Calculated properties

crystal, symmetry, system, theory, remark, result
Ti3C2O, No. 164, -, r²SCAN, -, atomic volume 10.1 A^3/atom
Sm3Sb5O12, No. 217, -, HSE06, 4f levels left out, calculated Eg (direct) 4.26 eV
CrSrO3, No. 123, -, r²SCAN+U, -, net magnetic moment μ 0.00 μ_B/atom
CsTi6O6N3, P-31m, -, r²SCAN, -, mass per unit volume 4.18 g/cm3; E_hull (compound itself excluded from the hull) 21 meV per atom; E_coh 6.42 eV atom⁻¹; electronic density of states at the Fermi level N(EF) 0.45 per eV per atom
Sn3Mg3O6N2, No. 166, -, HSE06, -, atomic volume 12.1 A^3/atom
Al15GaC4O16, No. 6, -, r²SCAN, -, ΔEf -2.44 eV atom⁻¹
W4Ni2Rh3Ir7, Pm, -, r²SCAN, -, shear elastic modulus 160 GPa; Young's modulus 414 GPa
LaInS2, R-3m, -, HSE06, -, hole Fermi surface complexity factor (HSE06) 1.1; smallest principal hole effective mass (HSE06) 0.23 mₑ; maximum effective mass of holes over all directions with the HSE06 hybrid functional 0.55 mₑ; minimum same-k energy spacing between the topmost valence band and the next near the valence band maximum in HSE06 1.60 eV; assured hole Fermi surface complexity factor (HSE06) 1.1; assured valence-band density of states effective mass at the HSE06 level 0.39 mₑ
Nb3BiO10, No. 2, -, r²SCAN, -, mass per unit volume 6.20 g/cm3; E_hull (compound itself excluded from the hull) 92 meV per atom; E_coh 5.91 eV atom⁻¹
BiSr2BaIBr2, No. 123, -, HSE06, -, net magnetic moment μ 0.00 μ_B/atom
MoZr2CN, No. 129, -, r²SCAN, -, K0 247 GPa
GdNaI4, No. 10, -, r²SCAN, -, atomic volume 42.0 A^3/atom
Ni2SrGe2, No. 139, -, PBEsol, -, mass per unit volume 6.73 g/cm3; electronic density of states at the Fermi level N(EF) 0.65 per eV per atom
Zr2Fe3Ni, R-3m, (01-15) surface, r²SCAN, -, vacuum work function 3.82 eV
Ti11CuO24, No. 21, -, r²SCAN+U, the magnetic order is undecided, net magnetic moment μ 0.03 μ_B/atom
Hf3UC4, No. 217, -, r²SCAN, the magnetic order is undecided, maximum local moment m_max 0.20 μB; magnetisation μ0M 0.00 T; Fermi-level spin polarization magnitude 0.00 %; FM stabilisation energy against the most favourable competing order -1 meV per magnetic atom
TaHfB4, No. 191, -, r²SCAN, -, mass per unit volume 11.78 g/cm3; E_hull (compound itself excluded from the hull) 21 meV per atom; E_coh 7.40 eV atom⁻¹; electronic density of states at the Fermi level N(EF) 0.20 per eV per atom
WTi7Hf3MnO24, No. 1, -, HSE06, -, calculated band-gap energy 2.78 eV
Sc4Ru4Ga, I4mm, -, r²SCAN, -, shear elastic modulus 67 GPa; Young's modulus 175 GPa
B5C2N5, P-1, -, r²SCAN, -, net magnetic moment μ 0.00 μ_B/atom
Hg2SO3F4, P21, -, HSE06+D3, -, calculated band-gap energy 2.60 eV
AlCd2LiTe4, No. 121, -, HSE06+D3, -, atomic volume 30.6 A^3/atom
Cu2SeS, I-42d, -, r²SCAN, -, mass per unit volume 5.32 g/cm3; E_hull (compound itself excluded from the hull) 18 meV per atom; E_coh 3.55 eV atom⁻¹; electronic density of states at the Fermi level N(EF) 0.82 per eV per atom
AuSb16F47, P1, (110) surface, r²SCAN+rVV10, -, γ_surf 0.27 J/m²